freestanding Hf0.5Zr0.5O2 membrane with (001) faces and 6 cation layers, derived from the monoclinic P21/c polymorph, Hf/Zr alternating planes, 2×1 cell, bare surfaces, 1 Mg_Hf and 1 V_O per 53 Å² cell, dopants in the subsurface cation layer of the face whose vacuum level was lower before doping | PBEsol on r²SCAN+rVV10 geometries (remark: the same calculation in r2SCAN+rVV10 missed its lab check) | magnesium segregation energy relative to the mid-slab position, negative values favorable -0.590 eV per Mg
a free-standing (001) film of 6 cation layers cut from polar orthorhombic (Pca21) HfO2, polar axis c, 1×2 cell, with 2 × (OH⁻ added on the positive face and H⁺ added on the negative face), doped with 1 Mg for Hf and 1 O vacancy per 52 Å² cell, dopants in the outermost cation layer at the polarization's positive face | r²SCAN+rVV10 (remark: this method missed its lab check; the doped film is only metastable with the dopants in the middle; includes a lasting rearrangement of the host with the dopants in the middle; includes a rearrangement of a face with the dopants in the middle) | magnesium segregation energy relative to the mid-slab position, negative values favorable -0.189 eV per Mg